First-principles data

Within PBEsol+DMFT at 600 K with a fixed double counting, paramagnetic, Ca$_{2}$MnAl$_{3}$ (#194) (double counting: fixed, bands: pbesol, kelvin: 600) is found to have a theoretical paramagnetic-phase band gap from dynamical mean-field theory of 0.0 eV, a DMFT long-time local moment along one axis in the paramagnetic state, maximum over sites of 3.24 μ_B and a largest equal-time local moment ⟨m_z²⟩^(1/2) from dynamical mean-field theory (DMFT) of 3.43 μ_B.